Calculated properties

BaVF₆ (R-3) was studied in DFT-PBEsol, where its net magnetization equals 0.12 μB per atom. The (1 0 0) facet of Mn₃Si (Pmmn) (film thickness 4.1 Å) was studied in DFT-PBEsol (remark: doubtful), where its net magnetization equals 0.22 μB per atom. Within DFT-HSE06, the (1 0 0) facet of Fe₂Pd₈Sb (C2/m) (film thickness 6.7 Å) is found to have a net magnetization of 0.75 μB per atom. Within DFT-PBEsol, the (1 1 0) facet of CoPt₂Ni₄ (C2/m) (film thickness 10.0 Å) is found to have a net magnetization of 0.77 μB per atom.